First-principles data

Crystal; Symmetry; System; Method; Remark; Result
Ga3AlNAs3; Pmm2, No. 25; Ti-for-Ga substitution (site 3 of 3), 1 in every 12 substituted; r²SCAN; -; "net spin moment of the cell 0.996 μB; largest spin moment on one atom 0.620 μB"
Ta4W5; I4/mmm; (101) surface, 12.1 Å film; BEEF-vdW; doubtful: it includes the strain energy of another functional's geometry; surface energy 3.48 J/m2
Pd7Cu3; C2/m, No. 12; neutral Cu vacancy (next to 2 Cu and 10 Pd), 30-atom cell, Pd-rich growth conditions; r²SCAN+SOC; doubtful: it includes the strain energy of another functional's geometry; formation energy 1.19 eV
Mg4YCu; Cmmm, No. 65; Pb-for-Mg substitution (site 2 of 6), 1 in every 32 substituted; HSE; -; substitution energy -0.77 eV